C11H9O10 (space group No. 147) / DFT (r2SCAN) / magnetic moment 0.00 μ_B/atom
CrBe3 (space group Pm-3m) / DFT-PBE / magnetic moment 0.00 μ_B/atom
Cs5GdO4 (space group No. 59) / DFT (r2SCAN) (remark: the magnetic order is undecided) / magnetic moment 0.70 μ_B/atom
KCu3S2 (space group No. 164) / DFT (r2SCAN) / magnetic moment 0.00 μ_B/atom